We ran r²SCAN on wurtzite AlN with 25% Sc on the cation sublattice, the Sc atoms filling neighboring basal planes in turn (relaxed lattice, Al36Sc12N48 simulation cell) and found that its cell length a is 3.197 Å and its c-axis lattice constant is 5.135 Å.
When tetrakis(ethylmethylamido)hafnium adsorbed on a full inhibitor layer of butanethiol (bound by BuSH → C4H9* + S* + ½ H2; 2.7 per nm²) on bare tungsten(110) (1.48 nm² supercell, gas pressure 10 Pa) is calculated with transition-state theory on rev-vdW-DF2//r2SCAN+rVV10 (remark: not checked against measurements; its electronic state is in doubt; with estimated vibrations), the base-10 logarithm of the equilibrium fractional coverage of the intact adsorbate at 250 °C, without reactions is -8.1.
We ran rev-vdW-DF2//r2SCAN+rVV10 on the reaction HfCl4 → HfCl3* + Cl* at a full inhibitor layer of pyrrole (bound by pyrrole → C4H4N* + ½ H2; 4.0 per nm²), less one molecule per cell, on bare copper(111) (surface cell area 1.48 nm²) (remark: not checked against measurements; an unconfirmed saddle; the inhibitors move aside, over an unknown barrier) and found that its ΔE_TS (vs. separated reactants) is -0.58 eV, its activation energy from the adsorbed state is 1.09 eV and its increase in TS energy caused by the inhibitor, relative to the uninhibited surface, each at its best site is 0.06 eV.
We ran r2SCAN+rVV10 on the reaction Mg* + 2 Cl* + 2 Hhfac(g) → Mg vacancy + Mg(hfac)2(g) + 2 HCl(g) at a top Mg atom (originally bonded to 5 Cl) on (10-14) facet of MgCl2 (1.56 nm² supercell) (remark: this method missed its lab check on which materials etch) and found that its overall reaction energy per atom removed is 1.91 eV.